Calculated properties

a-InGaZnO (In:Ga:Zn = 1:4:1), O atom (bonded to 3 Ga; 3.68 Å from the defect) at an O vacancy holding two H (charge 0; as two H on metals; the missing O was bonded to 1 In, 1 Ga and 2 Zn; nearest metals Zn at 1.9 Å, Zn at 2.0 Å, In at 2.2 Å, Ga at 2.3 Å and Ga at 3.6 Å)
functional: DFT-r2SCAN
remark: such values missed their lab check; a learned potential made the glass; includes a lasting rearrangement of the glass
C_Q (e²qQ/h) of ¹⁷O: 3.49 MHz
η (EFG): 0.07

amorphous Si<sub>3</sub>N<sub>4</sub> surface carrying 4.3 × 10¹⁴ NH<sub>2</sub>/cm² and 4.3 × 10¹⁴ NH/cm², band of the wag of NH2 bonded to Si (one mode per cell) at the reacting site before the step N-H* + SiMe3(NMe2) → N-SiMe3* + HNMe2, in-plane cell area of 1.2 nm²
functional: rev-vdW-DF2
remark: not checked against measurements; one small patch, and a learned potential made the glass; less sure, as it couples to atoms that were held
infrared intensity I<sub>⊥</sub> (per cell, field perpendicular to the surface plane): 23 km/mol

alpha-CaF<sub>2</sub>, O incorporated on the F sublattice, M<sub>tot</sub> = 0 μ_B at q = +1, M<sub>tot</sub> = 1 μ_B at q = 0
functional: DFT-r2SCAN
remark: from an extrapolated curve; such values missed their lab check
E<sub>rel</sub> (q = +1, from the q = 0 geometry): 3.09 eV

monoclinic ZrO<sub>2</sub>, Cl-F pair (Cl<sub>O</sub>–F<sub>i</sub>), charge -1, spin 1/2, on the O site with 3 Zr at a mean 2.09 Å, about C1 symmetry, nucleus: Cl with 4 Zr at 2.48 to 2.85 Å, 5 O at 2.54 to 2.82 Å and 1 F at 2.55 Å, part of the defect, 2.48 Å from the atom with the most spin
functional: DD-PBE0 on HSE06 geometries
remark: the isotropic part lacks core polarization
Fermi contact term for ³⁵Cl: -3.83 MHz
b(³⁵Cl) (with A∥ = a + 2b): -0.50 MHz

loss of one H atom from adsorbed CHOH to the Ir(100) surface, leaving HCO* and H*
functional: rev-vdW-DF2
length of the breaking O-H bond in the transition state: 1.38 angstrom
imaginary frequency of the transition state (magnitude, rigid slab): 973 cm-1
net adsorbate charge at the transition state from Bader analysis: 0.04 e
ZPE difference between transition state and initial state: -0.17 eV

layered hexagonal (held flat) AlN with Mg on 16.7% of the cation sites and Si on 16.7% of the cation sites, clamped to the wurtzite phase's (0001) plane at +1% biaxial strain, one quasi-random Al32Mg8Si8N48 cell
functional: DFT (LDA)
remark: not checked against measurements
a lattice parameter: 3.131 angstrom
lattice constant c: 4.319 angstrom

amorphous gallium-zinc oxide (5:1 Ga:Zn), O atom (bonded to 3 Ga; 2.31 Å from the defect) at an O vacancy holding two H (charge 0; as two H on metals; the missing O was bonded to 3 Ga; nearest metals Ga at 1.9 Å, Ga at 2.1 Å, Ga at 2.6 Å, Ga at 3.0 Å and Ga at 3.4 Å)
functional: HSE06 on r2SCAN geometries
remark: such values missed their lab check; a learned potential made the glass
C_Q (e²qQ/h) of ¹⁷O: 5.10 MHz

α-quartz SiO2(10-10) with 7.6 vicinal silanols per nm², etch step (*O)3Si(OH) + HF(g) + NH3(g) → (*O)2SiF(OH) + *OH + NH3(g) (HF breaking the Si-O back bond, with NH3 as the proton's relay), 1.31 nm² cell
functional: transition-state theory on RPBE//r2SCAN+rVV10
remark: r2SCAN+rVV10 missed its lab check on barriers; a higher saddle may lie on the way; a proton is already shared or passed in the adsorbed state
log10 of the elementary-step rate constant in s⁻¹ from the adsorbed state at T = 25 °C: -24.4
log10 of the elementary-step rate constant in s⁻¹ from the adsorbed state at T = 600 °C: 0.4

alpha-Al<sub>2</sub>O<sub>3</sub>, As incorporated on the O sublattice, M<sub>tot</sub> = 1 μ_B at q = +4, M<sub>tot</sub> = 0 μ_B at q = +3
functional: DD-r2SCAN
remark: it has rearranged away from the named sites; an unsure charge correction; such values missed their lab check
E<sub>rel</sub> (q = +4, from the q = +3 geometry): 1.71 eV
Huang–Rhys factor in charge state +4, starting from the geometry of charge state +3: 48
effective phonon energy at charge +4, +4/+3 configuration coordinate: 30 meV
E<sub>rel</sub> (q = +3, from the q = +4 geometry): 1.70 eV
Huang–Rhys factor in charge state +3, starting from the geometry of charge state +4: 31
effective phonon energy at charge +3, +4/+3 configuration coordinate: 48 meV

clean (110) facet of rutile SnO<sub>2</sub>, band of the antisymmetric Sn-O stretch of O bonded to Mo and three Sn (the higher in wavenumber of 2 such; one mode per cell) at the reacting site after the step MoO2Cl2 → MoO2Cl* + Cl*, in-plane cell area of 1.3 nm²
functional: DFT-PBEsol
remark: not checked against measurements; the product may have lower forms; less sure, as it couples to atoms that were held; rough, from few k-points
infrared intensity per cell, sum of the two in-plane polarizations: 420 km/mol

the reaction N2O* → N2* + O* on Mo(110) precovered with 2.3 acac per nm², 1.75 nm² cell, acac: acetylacetonate
functional: rev-vdW-DF2
remark: the layer has a lower arrangement that the search missed; the layer rearranges into a higher form than its reference, and a lower one may exist
length of the breaking N-O bond in the transition state: 1.66 angstrom
imaginary frequency of the transition state (magnitude, rigid slab): 340 cm-1
net adsorbate charge at the transition state from Bader analysis: -1.70 e
ZPE difference between transition state and initial state: -0.03 eV

cubic GaP, Mg-N pair (Mg<sub>Ga</sub>–N<sub>P</sub>), charge -1, atom: N with 3 Ga at 2.00 Å and 1 Mg at 2.11 Å, part of the defect
functional: HSE06 ΔSCF on r2SCAN geometries
remark: such values missed their lab check; one k-point can split like atoms by about 0.3 eV
N 1s core-level shift with respect to N_P in the 0 charge state: -0.80 eV

amorphous Y2Si2O7, reaction Si-O + NH3 → Si-NH2 + H-O of one molecule with one Si-O bond, at one 1.61 Å bond picked for a low transition state, with the attacked Si bonded to 4 O, and the leaving O to 1 Si and 2 Y at angles of 120° and 130° to the bond
functional: transition-state theory on r2SCAN+rVV10
remark: not checked against measurements; a learned potential made the glass; other bonds change too; may be several orders of magnitude too high; the search is unsure in glasses with a metal; rough, as the saddle's unstable mode wasn't resolved; the attacked bond doesn't fully break; a higher saddle may lie on the way; no tunnelling or back reaction
log₁₀ of the pseudo-first-order rate constant per bond in s⁻¹, in equilibrium with gas at 1 bar and 25 °C: -11.4

2H-WSe<sub>2</sub>, Mo-H pair (Mo<sub>W</sub>–H<sub>i</sub>), 2H polytype, at the measured lattice, charge +1, Cs symmetry, local vibrational mode: the 3rd highest of 3 found about its light atoms
functional: DFT-r2SCAN
harmonic vibrational wavenumber: 793 cm-1
harmonic LVM frequency ω after D-for-H substitution at the defect: 563 cm-1

interstitial H near the interface of HfO2 on In-terminated InAs(001), 7.1 Å into the InAs from interface 2, the lower cation-terminated (001) face of InAs against HfO2, bonded to 1 As at charge +1, bonded to 1 In at charge -1
functional: DFT-HSE06
remark: one site in one model; one charge is only metastable; its depth differs with its charge; this method missed its lab check; includes rebonding
position of the vertical 0 → +1 level above the top of the valence band of InAs: 0.53 eV
relaxation energy after the vertical transition from charge 0 to +1: 0.83 eV
mass-weighted structural difference between the equilibrium geometries in charge states +1 and 0: 9.5 amu^½ Å

Si-H scission by H2O (aq., SiH(GeH<sub>3</sub>)(OH)-H cluster for SiGe), microsolvated by 3 additional waters, in pure water, direct adduct-free channel, not the lowest channel located
functional: ωB97M-V/C-PCM//B3LYP-D4
remark: this method missed its lab check
free energy of activation ΔG<sub>act</sub> (25 °C, max. rise from reactants or any prior minimum): 118.0 kJ/mol